{"formula": "orthorhombic (Pca2_1) Hf0.5Zr0.5O2(001) ferroelectric capacitor with N-terminated VN(111) electrodes at zero bias", "case": "abrupt monodomain MFM stack, ordered alloy of 8 cation layers, rs-VN strained to the ferroelectric's lattice, P with respect to cubic fluorite", "xc": "r2SCAN+rVV10", "remark": "not checked against measurements; an electrode reconstructed; sensitive to spin", "electric flux density at the center of the film [μC cm⁻²]": 73.1}
{"formula": "otherwise Cl-terminated Ge(001)-(2×1)", "case": "reaction SiH2Cl2(g) → SiHCl2* + H* (dissociative adsorption) at the two atoms of one dimer (bare Ge and bare Ge), 2.56 nm² slab cell", "xc": "RPBE//r2SCAN+rVV10", "remark": "not checked against measurements", "pre-reaction adsorption energy, negative when bound [eV]": 0.05, "E_rxn (product vs. separated reactants) [eV]": -0.48}
{"formula": "isolated slab with 8 metal-atom layers built from bulk P42/nmc HfO2 in the (112) orientation", "case": "indexing cell: 3.6 × 3.6 × 5.2 Å, adsorbates: none", "xc": "r2SCAN+rVV10", "remark": "this method missed its lab check; it may have no barrier to the lower form; only metastable", "interlayer relaxation between cation layers 7 and 8 relative to the bulk (numbered from the surface with the higher vacuum level) [%]": -24.3}
{"formula": "an isolated pair of neutral Zn and Pt atoms", "case": "lowest electronic state found, spin-unrestricted", "xc": "scalar-relativistic r2SCAN", "N↑ − N↓ at 0.8 Å separation": 0.00, "N↑ − N↓ at 0.9 Å separation": 0.00, "N↑ − N↓ at 1 Å separation": 0.00, "N↑ − N↓ at 1.1 Å separation": 0.00, "N↑ − N↓ at 1.2 Å separation": 0.00, "N↑ − N↓ at 1.3 Å separation": 0.00}
{"formula": "amorphous SiO2 with 4.1 OH per nm²", "case": "C atom (in C8H11O2Si; bonded to 2 C and Si) of the adsorbed product of the step O-H* + SiPh(OMe)3 → O-SiPh(OMe)2* + MeOH, coverage 0.69 per nm²", "xc": "r2SCAN+rVV10", "remark": "one small patch, and a learned potential made the glass; the surface is metastable, as it has a lower form; the product may have lower forms", "length of the C–C bond [angstrom]": 1.40, "length of the C–Si bond [angstrom]": 1.83, "height above the topmost non-hydrogen atom of the adsorbate-free surface [angstrom]": 0.1}
{"formula": "OH-terminated amorphous Al2O3 (7.2 OH nm⁻²)", "case": "reaction SiMe3(OMe) → SiMe3* + OMe* (SiMe3(OMe) = methoxytrimethylsilane), lateral cell area: 1.11 nm²", "xc": "r2SCAN+rVV10", "remark": "one patch of a glass that a learned potential made; the product is barely a minimum; the slab has a lower form", "product-state length of the newly formed Si–O bond [angstrom]": 1.78, "product-state length of the newly formed O–Al bond [angstrom]": 1.75}
{"formula": "O-deficient site (V_O) with 2 H added, close to the a-HfO2/a-InGaZnO4 interface", "case": "0.0 Å from interface 1 on the amorphous HfO2 side", "xc": "r²SCAN", "remark": "one site in one model; shallow levels aren't counted; the passivant doesn't stay bonded at the defect; includes a wider rearrangement of the stack; its depth differs with its charge", "stable charge q between the valence and conduction band edges of a-InGaZnO4 [e]": 4}
{"formula": "Au", "sg": "Fm-3m", "case": "free-standing 1.24 nm thick (100) film, 6 atomic layers, 300 K, current along [011]", "xc": "PBEsol on rescaled r2SCAN geometries", "remark": "not checked against measurements", "G_ball/W [G₀/nm]": 13.5, "specific ballistic conductance G_b/A [×10¹⁵ S/m²]": 0.856, "ballistic conductance per area normalized to the bulk value": 0.932, "σ/σ_bulk (same constant τ)": 0.847}
{"formula": "reactant complex of the gas-phase protolysis Ni(tmeda)Cl2 + N2H4 → Ni(NH2NH)(tmeda)Cl + HCl", "case": "triplet; tmeda: tetramethylethylenediamine", "xc": "PW6B95-D3(BJ)//ωB97X-D3(BJ) (ωB97X-V for some structures)", "remark": "not checked against measurements", "enthalpy change from the free reactants at 298 K [kJ/mol]": -83.9}
{"formula": "wurtzite Al0.83Sc0.17N with Ga on 16.7% of the cation sites", "case": "stress-free, one quasi-random Al32Sc8Ga8N48 cell", "xc": "r2SCAN+rVV10", "lattice parameter a [angstrom]": 3.188, "lattice parameter c [angstrom]": 5.048}
{"formula": "AsGa", "sg": "F-43m, #216", "case": "H_i at the 30° As-core Shockley partial, Burgers vector 1/6⟨112⟩, line along ⟨110⟩, glide plane (111), core structure: glide set, with its core atoms paired along the line, one defect per 16.0 Å of line", "xc": "dielectric-dependent r2SCAN hybrid on r2SCAN geometries", "remark": "the same calculation in r2SCAN missed its lab check in Si; includes the potential of a charged line, which depends on the cell", "dislocation binding energy with the Fermi level at the middle of the band gap, positive if attractive, defect charge +1 in the bulk and -1 at the dislocation core [eV]": 1.44}
{"formula": "Ni-doped Σ5 (210)[001] symmetric tilt grain boundary of bcc Mo", "case": "lowest-energy site, one solute atom per 0.89 nm²", "xc": "r²SCAN", "shortest Ni-Mo distance from the solute [angstrom]": 2.46, "Bader charge of solute Ni [e]": -0.72, "Voronoi polyhedral volume of the Ni solute atom [Å^3]": 13.7}
{"formula": "gaseous TeMe(vinyl)⁻", "case": "doublet, in loosely held pieces, anion of: methyl(vinyl)tellurium", "xc": "ωB97X-D3(BJ)", "remark": "the ion is at best metastable", "Hirshfeld charge of the tellurium atom [e]": -0.60, "Hirshfeld spin density on Te": 0.00}
{"formula": "the gas-phase reaction VO(OtBu)3 → VO(OH)(OtBu)2 + Me2C=CH2", "xc": "transition-state theory on ωB97M-V//PBE0-D3(BJ)", "remark": "not checked against measurements", "base-10 logarithm of the high-pressure limiting rate constant (in s⁻¹) at 200 °C": -10.0, "base-10 logarithm of the high-pressure limiting rate constant (in s⁻¹) at 300 °C": -5.7, "base-10 logarithm of the high-pressure limiting rate constant (in s⁻¹) at 400 °C": -2.7}
{"formula": "CH3C(O)CC(CH3)O* → CH3CCC(CH3)O* + O* on Al/Rh-terminated RhAl(110)", "xc": "harmonic transition-state theory on optB88-vdW//rev-vdW-DF2", "remark": "the same calculation in rev-vdW-DF2 missed its lab check on barriers", "log10 k_f(200 °C) in s⁻¹": 5.6, "log10 k_f(300 °C) in s⁻¹": 6.8, "log10 k_f(400 °C) in s⁻¹": 7.6, "log10(k_rev/s⁻¹) at 300 °C, per site at unit coverages": 3.6}
{"formula": "(111)-oriented silicon in which every top surface atom carries one H atom", "case": "etch step (*Si)SiF3 + HF(g) + H2O(g) → *SiH + H2O(g) + SiF4(g) (HF breaking the last Si-Si back bond, with H2O as the proton's relay), periodic slab with a lateral area of 1.15 nm²", "xc": "transition-state theory on HSE06-D3(BJ)//r2SCAN+rVV10", "remark": "r2SCAN+rVV10 missed its lab check on barriers; a lower path may exist", "log₁₀[k(25 °C)/s⁻¹] for reaction from the adsorbed complex": -16.6, "log₁₀[k(250 °C)/s⁻¹] for reaction from the adsorbed complex": -5.0, "log₁₀[k(600 °C)/s⁻¹] for reaction from the adsorbed complex": 1.1}